Simulation summary

## SiF$_{4}$ on the Si-terminated (110) surface of Mo$_{5}$Si$_{3}$
rev-vdW-DF2 results
adsorption zero-point energy difference, adsorbed minus free state: 0.02 eV
sum of net atomic Bader charges over the adsorbate: -0.06 e
work function shift on adsorption at 1 adsorbate per 1.01 nm²: -0.03 eV
ω$_{max}$ of the adsorbate (harmonic): 983 1/cm

## CH$_{3}$CHO/Ni(111) adsorption system
rev-vdW-DF2 results
adsorption zero-point energy difference, adsorbed minus free state: 0.04 eV
sum of net atomic Bader charges over the adsorbate: -0.46 e
work function shift on adsorption at 1 adsorbate per 0.85 nm²: -0.55 eV
ω$_{max}$ of the adsorbate (harmonic): 3018 1/cm

## C$_{2}$H$_{2}$ adsorbed on a Si-terminated ZrSi$_{2}$(021) slab (axes c < a < b)
rev-vdW-DF2 results
adsorption zero-point energy difference, adsorbed minus free state: 0.11 eV
sum of net atomic Bader charges over the adsorbate: -1.51 e
work function shift on adsorption at 1 adsorbate per 0.92 nm²: -0.38 eV
ω$_{max}$ of the adsorbate (harmonic): 3008 1/cm